DFT results

Formula  System  Method  Remark  Result
*ScCl3 + *AlH2 → *AlH2Cl + *ScCl2 on the mixed Al/Sc-terminated Al3Sc(111) surface  -  harmonic transition-state theory on rev-vdW-DF2  this method missed its lab check on barriers; the saddle is only one stage's, and another may be higher; DFT didn't follow the whole path  log10 of the site-normalized forward rate constant in s⁻¹ at unit coverages, 200 °C 2.6; log10 of the site-normalized forward rate constant in s⁻¹ at unit coverages, 300 °C 4.5; log10 of the site-normalized forward rate constant in s⁻¹ at unit coverages, 400 °C 5.8; common logarithm of the rate constant of the back reaction in s⁻¹ per site, at 300 °C and unit coverages 13.1
bond scission of adsorbed Al(CH3)3I that gives Al(CH3)3* and I* on molybdenum (111)  -  harmonic transition-state theory on r2SCAN+rVV10//rev-vdW-DF2  the same calculation in rev-vdW-DF2 missed its lab check on barriers  lg(k_fwd/s⁻¹) at 200 °C 9.8; lg(k_fwd/s⁻¹) at 300 °C 10.2; lg(k_fwd/s⁻¹) at 400 °C 10.5; common logarithm of the rate constant of the back reaction in s⁻¹ per site, at 300 °C and unit coverages -10.0
H atom transfer from adsorbed CH3OH to the Si-terminated C54-TiSi2(111) surface, leaving CH3O*  -  harmonic transition-state theory on optB88-vdW//rev-vdW-DF2  the same calculation in rev-vdW-DF2 missed its lab check on barriers  lg(k_fwd/s⁻¹) at 200 °C 10.0; lg(k_fwd/s⁻¹) at 300 °C 10.5; lg(k_fwd/s⁻¹) at 400 °C 10.9; common logarithm of the rate constant of the back reaction in s⁻¹ per site, at 300 °C and unit coverages 2.7; log10 of the reactive sticking probability at 300 °C -1.9
the reaction CH2CH* → C2H2* + H* on Al-terminated RuAl(100)  -  harmonic transition-state theory on r2SCAN+rVV10//rev-vdW-DF2  the same calculation in rev-vdW-DF2 missed its lab check on barriers  lg(k_fwd/s⁻¹) at 200 °C -0.2; lg(k_fwd/s⁻¹) at 300 °C 1.8; lg(k_fwd/s⁻¹) at 400 °C 3.3; common logarithm of the rate constant of the back reaction in s⁻¹ per site, at 300 °C and unit coverages 7.3
RuI(a) → Ru(a) + I(a) dissociation step on the Ru(0001) facet  -  harmonic transition-state theory on optB88-vdW//rev-vdW-DF2  the same calculation in rev-vdW-DF2 missed its lab check on barriers; a pose with a barely broken bond is lower; an earlier saddle may be higher  lg(k_fwd/s⁻¹) at 200 °C 11.8; lg(k_fwd/s⁻¹) at 300 °C 11.9; lg(k_fwd/s⁻¹) at 400 °C 11.9
SiCl2CH3* → CH3* + SiCl2* on Ni/Si-terminated NiSi(111)  -  harmonic transition-state theory on rev-vdW-DF2  this method missed its lab check on barriers  lg(k_fwd/s⁻¹) at 200 °C 2.8; lg(k_fwd/s⁻¹) at 300 °C 4.5; lg(k_fwd/s⁻¹) at 400 °C 5.7; common logarithm of the rate constant of the back reaction in s⁻¹ per site, at 300 °C and unit coverages 0.4
bond scission of adsorbed CHCHCHCO that gives CCHCHCO* and H* on rhodium (111)  -  harmonic transition-state theory on optB88-vdW//rev-vdW-DF2  the same calculation in rev-vdW-DF2 missed its lab check on barriers  lg(k_fwd/s⁻¹) at 200 °C 10.4; lg(k_fwd/s⁻¹) at 300 °C 10.9; lg(k_fwd/s⁻¹) at 400 °C 11.3; common logarithm of the rate constant of the back reaction in s⁻¹ per site, at 300 °C and unit coverages 7.9
reaction CH3CH2C(a) → CH3CHC(a) + H(a) on PtSi(011), Si termination, b < a < c axis convention  -  harmonic transition-state theory on optB88-vdW//rev-vdW-DF2  the same calculation in rev-vdW-DF2 missed its lab check on barriers; the surface itself rearranges  lg(k_fwd/s⁻¹) at 200 °C 5.7; lg(k_fwd/s⁻¹) at 300 °C 7.0; lg(k_fwd/s⁻¹) at 400 °C 7.8; common logarithm of the rate constant of the back reaction in s⁻¹ per site, at 300 °C and unit coverages 3.5
the reaction Al(CH3CH(CH3)O)Cl* → AlCl* + CH3CH(CH3)O* on Al-terminated Al3Ti(110)  -  harmonic transition-state theory on optB88-vdW//rev-vdW-DF2  the same calculation in rev-vdW-DF2 missed its lab check on barriers; the saddle has no imaginary mode on a rigid slab  lg(k_fwd/s⁻¹) at 200 °C 5.0; lg(k_fwd/s⁻¹) at 300 °C 6.4; lg(k_fwd/s⁻¹) at 400 °C 7.3; common logarithm of the rate constant of the back reaction in s⁻¹ per site, at 300 °C and unit coverages 10.7
reaction MoHCp2* → MoH(Cp)* + (Cp)* on Si-terminated hexagonal MoSi2(10-11)  -  harmonic transition-state theory on r2SCAN+rVV10//rev-vdW-DF2  the same calculation in rev-vdW-DF2 missed its lab check on barriers; the surface itself rearranges; a stray imaginary mode, so a lower structure may lie near; no saddle was found on the path  lg(k_fwd/s⁻¹) at 200 °C 12.3; lg(k_fwd/s⁻¹) at 300 °C 12.7; lg(k_fwd/s⁻¹) at 400 °C 13.1
bond scission of adsorbed CH2C that gives CHC* and H* on iridium (111)  -  harmonic transition-state theory on optB88-vdW//rev-vdW-DF2  the same calculation in rev-vdW-DF2 missed its lab check on barriers  lg(k_fwd/s⁻¹) at 200 °C -0.8; lg(k_fwd/s⁻¹) at 300 °C 1.7; lg(k_fwd/s⁻¹) at 400 °C 3.5; common logarithm of the rate constant of the back reaction in s⁻¹ per site, at 300 °C and unit coverages 6.3
the reaction SiCH3* + H* → CH4* + Si* on Si-terminated NbSi2(10-12)  -  harmonic transition-state theory on optB88-vdW//rev-vdW-DF2  the same calculation in rev-vdW-DF2 missed its lab check on barriers  log10 of the site-normalized forward rate constant in s⁻¹ at unit coverages, 200 °C -11.1; log10 of the site-normalized forward rate constant in s⁻¹ at unit coverages, 300 °C -6.8; log10 of the site-normalized forward rate constant in s⁻¹ at unit coverages, 400 °C -3.8; common logarithm of the rate constant of the back reaction in s⁻¹ per site, at 300 °C and unit coverages -4.2
CH3NH2* → CH3NH* + H* on Co/Si-terminated CoSi2(110)  -  harmonic transition-state theory on r2SCAN+rVV10//rev-vdW-DF2  the same calculation in rev-vdW-DF2 missed its lab check on barriers  lg(k_fwd/s⁻¹) at 200 °C 5.5; lg(k_fwd/s⁻¹) at 300 °C 6.7; lg(k_fwd/s⁻¹) at 400 °C 7.6; common logarithm of the rate constant of the back reaction in s⁻¹ per site, at 300 °C and unit coverages 1.7; log10 of the reactive sticking probability at 300 °C -0.1
WOCl4* + Si* → WOCl3* + SiCl* on Si-terminated tetragonal WSi2(112)  -  harmonic transition-state theory on optB88-vdW//rev-vdW-DF2  the same calculation in rev-vdW-DF2 missed its lab check on barriers; the saddle has no imaginary mode on a rigid slab; the barrier may be far too high, as the path may not begin at the reactant's lowest pose  log10 of the site-normalized forward rate constant in s⁻¹ at unit coverages, 200 °C 6.1; log10 of the site-normalized forward rate constant in s⁻¹ at unit coverages, 300 °C 7.1; log10 of the site-normalized forward rate constant in s⁻¹ at unit coverages, 400 °C 7.9
PH3* → PH2* + H* on Al/Ir-terminated IrAl(110)  -  harmonic transition-state theory on optB88-vdW//rev-vdW-DF2  the same calculation in rev-vdW-DF2 missed its lab check on barriers  lg(k_fwd/s⁻¹) at 200 °C 8.2; lg(k_fwd/s⁻¹) at 300 °C 8.8; lg(k_fwd/s⁻¹) at 400 °C 9.3; common logarithm of the rate constant of the back reaction in s⁻¹ per site, at 300 °C and unit coverages 2.7; log10 of the reactive sticking probability at 300 °C 0.0
reaction Al(CH3CH(CH2)CH3)3* + TiCpCl3* → Al(CH3CH(CH2)CH3)3Cl* + TiCpCl2* on Al-terminated γ-TiAl(110)  -  harmonic transition-state theory on r2SCAN+rVV10//rev-vdW-DF2  the same calculation in rev-vdW-DF2 missed its lab check on barriers; the energy of spin polarization is rev-vdW-DF2's; the program warned about an electronic state; a lower minimum lies just before the saddle; only an estimate, as no saddle converged; the slab's lower magnetic state isn't used  log10 of the site-normalized forward rate constant in s⁻¹ at unit coverages, 200 °C 5.9; log10 of the site-normalized forward rate constant in s⁻¹ at unit coverages, 300 °C 6.7; log10 of the site-normalized forward rate constant in s⁻¹ at unit coverages, 400 °C 7.3
CH2OH* dissociation to HCHO* + H* on Si-terminated RhSi(011), a MnP-type structure indexed with b < a < c  -  harmonic transition-state theory on RPBE//rev-vdW-DF2  -  lg(k_fwd/s⁻¹) at 200 °C 4.2; lg(k_fwd/s⁻¹) at 300 °C 5.5; lg(k_fwd/s⁻¹) at 400 °C 6.4; common logarithm of the rate constant of the back reaction in s⁻¹ per site, at 300 °C and unit coverages 3.9
reaction Al(CH3CH(CH2)CH3)(N(CH3)2)* → Al(N(CH3)2)* + CH3CH(CH2)CH3* on Al-terminated Al3Ta(110)  -  harmonic transition-state theory on optB88-vdW//rev-vdW-DF2  the same calculation in rev-vdW-DF2 missed its lab check on barriers  lg(k_fwd/s⁻¹) at 200 °C 1.3; lg(k_fwd/s⁻¹) at 300 °C 3.2; lg(k_fwd/s⁻¹) at 400 °C 4.5; common logarithm of the rate constant of the back reaction in s⁻¹ per site, at 300 °C and unit coverages 10.4
reaction iPr-amd* → CH3CH(CH3)NCCH3* + CH3CH(CH3)N* on Al-terminated θ-CuAl2(001)  iPr-amd: N,N'-diisopropylacetamidinate  harmonic transition-state theory on rev-vdW-DF2  this method missed its lab check on barriers  lg(k_fwd/s⁻¹) at 200 °C 9.0; lg(k_fwd/s⁻¹) at 300 °C 9.6; lg(k_fwd/s⁻¹) at 400 °C 10.0; common logarithm of the rate constant of the back reaction in s⁻¹ per site, at 300 °C and unit coverages -0.4
the reaction CNC* → CN* + C* on Ni(111)  -  harmonic transition-state theory on r2SCAN+rVV10//rev-vdW-DF2  the same calculation in rev-vdW-DF2 missed its lab check on barriers  lg(k_fwd/s⁻¹) at 200 °C 7.3; lg(k_fwd/s⁻¹) at 300 °C 8.4; lg(k_fwd/s⁻¹) at 400 °C 9.2; common logarithm of the rate constant of the back reaction in s⁻¹ per site, at 300 °C and unit coverages 2.4
surface reaction TiNF2(ads) + H(ads) → TiNF(ads) + HF(ads) on N/Ti-terminated TiN(100)  -  harmonic transition-state theory on r2SCAN+rVV10//rev-vdW-DF2  the same calculation in rev-vdW-DF2 missed its lab check on barriers; freeing the products takes more than this barrier; a reactant or product has no intact minimum  log10 of the site-normalized forward rate constant in s⁻¹ at unit coverages, 200 °C -12.3; log10 of the site-normalized forward rate constant in s⁻¹ at unit coverages, 300 °C -7.8; log10 of the site-normalized forward rate constant in s⁻¹ at unit coverages, 400 °C -4.6
formation of CH3CCHCCH2* and O* from adsorbed CH3CCHC(CH2)O on (010)-oriented ScSi with Sc/Si surface termination (Miller indices for c < a < b)  -  harmonic transition-state theory on rev-vdW-DF2  this method missed its lab check on barriers  lg(k_fwd/s⁻¹) at 200 °C 4.0; lg(k_fwd/s⁻¹) at 300 °C 5.5; lg(k_fwd/s⁻¹) at 400 °C 6.7
CH3NCH2(ads) → CH3NCH(ads) + H(ads) on HfSi(210) (Si termination, b < c < a setting)  -  harmonic transition-state theory on r2SCAN+rVV10//rev-vdW-DF2  the same calculation in rev-vdW-DF2 missed its lab check on barriers  lg(k_fwd/s⁻¹) at 200 °C 8.2; lg(k_fwd/s⁻¹) at 300 °C 9.1; lg(k_fwd/s⁻¹) at 400 °C 9.7; common logarithm of the rate constant of the back reaction in s⁻¹ per site, at 300 °C and unit coverages 8.7; log10 of the reactive sticking probability at 300 °C 0.0
reaction WH2Cp2* + O* → WH2(cyclo[CCHCHCHCH])(Cp)* + OH* on W(110)  -  harmonic transition-state theory on optB88-vdW//rev-vdW-DF2  the same calculation in rev-vdW-DF2 missed its lab check on barriers; the barrier may be far too high, as the path may not begin at the reactant's lowest pose  log10 of the site-normalized forward rate constant in s⁻¹ at unit coverages, 200 °C -6.6; log10 of the site-normalized forward rate constant in s⁻¹ at unit coverages, 300 °C -3.1; log10 of the site-normalized forward rate constant in s⁻¹ at unit coverages, 400 °C -0.6; common logarithm of the rate constant of the back reaction in s⁻¹ per site, at 300 °C and unit coverages 0.9